Task: estimate the DFT-PBEsol result for N2 Nb1 Y1 [R$\bar{3}$m].
Answer: lowest zone-center optical phonon frequency (negative if imaginary) 150.2 1/cm

Q: What does PET-OMAD-S+D3(BJ) (machine-learned potential) give for Bi1 S1 Sb1 Te2 [Cm] (-2% [010] uniaxial strain)?
A: The lowest zone-center optical phonon frequency (negative if imaginary) is 29.45 1/cm.

Q: What does DFT-r2SCAN give for Ag2 Hg1 S4 Si1 [Pmn2$_{1}$]?
A: The lowest zone-center optical phonon frequency (negative if imaginary) is 22.75 1/cm.

Q: What does DFT-HSE06 give for Cs1 Li1 Mn1 Te2 [I$\bar{4}$m2] (+1.6% equibiaxial strain in (001), other strain components zero) (remark: not the ground state)?
A: The lowest zone-center optical phonon frequency (negative if imaginary) is 40.04 1/cm.

Task: estimate the HSEsol result for L12 CrPd3 [Pm-3m] (remark: not the ground state).
Answer: lowest zone-center optical phonon frequency (negative if imaginary) 143.5 1/cm

Task: estimate the DFT-PBEsol result for LaW2Al4 [I4/mmm].
Answer: lowest zone-center optical phonon frequency (negative if imaginary) 102.0 1/cm, ρ$_{ab}$ (phonon-limited, 300 K) 26.57 μΩ·cm, phonon-limited resistivity along the c axis at 300 K 39.03 μΩ·cm, λ 0.400 and electron mean free path at 300 K 5.629 nm

Task: estimate the DFT-PBEsol result for Hf1 In4 V2 [I4/mmm].
Answer: lowest zone-center optical phonon frequency (negative if imaginary) 55.91 1/cm

Q: What does DFT-r2SCAN give for Cs2 H9 Ni3 Rb1 [R$\bar{3}$m]?
A: The lowest zone-center optical phonon frequency (negative if imaginary) is -468.4 1/cm.